Simulation summary

Q: What does PBEsol+D3(BJ) give for NaMg4LaAs4 (space group P2/m) (remark: doubtful: it includes the strain energy of another functional's geometry)?
A: The formation energy is -0.8 eV per atom.

Task: estimate the RPBE result for orthorhombic ScNbH2 (space group #47) (+2.4% uniaxial strain along [100], other dimensions held) (remark: doubtful).
Answer: mean Fermi velocity 3.048 10⁵ m/s

Q: What does AM05 give for orthorhombic MnFe2Pt3Ni6 (space group #25) (+3.6% biaxial strain in the (100) plane)?
A: The density of states within about 0.4 eV of the Fermi level is 0.879 states/eV per atom, the spin polarisation near the Fermi level is -36.39 % and the largest spin moment on one atom is 3.447 μB.

Q: What does r²SCAN give for BaFe2TiO6 (space group R3) (-1% uniaxial strain along [0001]) (remark: doubtful)?
A: The mean electron effective mass is 5.15 electron masses.